First-principles data

| Crystal | System | Method | Remark | Initial-state In 1s binding-energy shift (relative to its element's mean in the defect-free film) [eV] | Initial-state In 1s binding-energy shift (relative to the same atom without the defect) [eV] |
|---|---|---|---|---|---|
| amorphous form of InGaZnO$_{4}$ | In atom (bonded to 4 O and 1 H; to 5 O without the defect; 1.82 Å from the defect) at an O vacancy holding two H (charge 0; as two H on metals; the missing O was bonded to 2 In, 1 Ga and 1 Zn; nearest metals In at 2.1 Å, Zn at 2.2 Å, Ga at 2.3 Å, In at 2.6 Å and Zn at 3.0 Å) | r²SCAN | not checked against measurements; a learned potential made the glass; with the core hole its sign may differ | -0.05 | 0.35 |